Calculated properties

Compound, Symmetry, Theory, Result
TlSe-type GaInTe2, "I4/mcm, #140", r²SCAN+rVV10, modulus of rigidity 16.7 GPa; Young's modulus (Y) 41 GPa
tetragonal TaAuSr2O6, "I4/m, #87", r²SCANh, E_form -2.45 eV atom⁻¹